First-principles data

## TlZr4Te5 in P3m1
r2SCAN+rVV10 results
elongation of the equilibrium shape: 1
flatness of the equilibrium shape: 2.24
share of the equilibrium shape on its main form of face: 53 %
mean surface energy of the equilibrium shape: 0.67 J/m²
formation energy of a 5 nm particle: -0.792 eV per atom
sphericity of the equilibrium shape: 0.81